rhombohedral cesium hexachloroantimonate (CsSbCl6) [R-3] by WC -> mean electron effective mass 1.08 electron masses
orthorhombic RhPdZnIn [Cmm2] by r²SCAN+SOC -> volume 15.2 Å³ per atom
hexagonal Sc2PBi [P6_3/mmc], +1% isotropic strain within the (11-20) plane by PET-OMAD-S (machine-learned potential) -> volume 21.9 Å³ per atom
rhombohedral HfZr3Mo6Cr2 [R3m] by DFT-r2SCAN -> formation energy -0.06 eV per atom
rhombohedral ordered YTe0.5Se0.5 [R3m], uniaxial [11-20] strain of +1.5%, laterally clamped by DFT-r2SCAN (remark: doubtful) -> mean Fermi velocity 2.803 10⁵ m/s
monoclinic Au3In2GaO6 [C2/m] by DFT-PBEsol (remark: without LO-TO splitting) -> highest zone-center phonon frequency 636 cm⁻¹
rhombohedral Li2AgInCl6 [R3] by DFT-r2SCAN -> static dielectric constant 10.2
trigonal LaCu2InO4 [P-3m1] by SevenNet-0 (machine-learned potential) -> lowest optical phonon at the zone centre (negative if imaginary) 28.94 cm⁻¹
trigonal ScNi2P2 [P-3m1] by DFT-r2SCAN (remark: without LO-TO splitting) -> highest zone-center phonon frequency 370 cm⁻¹
orthorhombic BaMgAuGa2 [Imm2] by r²SCAN+SOC -> formation energy -0.57 eV per atom
RhCuTe4 [P2/m], -0.8% uniaxial strain along [100] by PBEsol+DMFT -> largest lasting moment of a d shell in the paramagnet 0.035 μB, largest instantaneous moment of a d shell 1.144 μB, mass enhancement of the quasiparticles 1.020
tetragonal CoRh2Pt [I-4m2] by WC -> net magnetic moment 0.58 μB per atom
orthorhombic Hf2ZrN [Cmmm], [010] axis strained uniaxially by +2.4% by MACE-MPA-0 (machine-learned potential) -> energy relative to the unstrained cell 5.664 meV/atom, uniaxial stress, positive in tension 4.280 GPa
cubic Ca4Ni [Pm-3m] by DFT-PBEsol -> formation energy -0.02 eV per atom
tetragonal TiCuAl [P4/nmm] by DFT-r2SCAN -> volume 14.4 Å³ per atom
CrSnO4 [Cmmm] by SOGGA -> largest spin moment on one atom 2.045 μB